compound; space group; theory; average DOS within approximately ±0.4 eV of the Fermi level [states/eV per atom]; maximum atom-resolved spin moment [μ_B]
Fe2OS; C2/m; DFT (PBE); 0.474; 2.971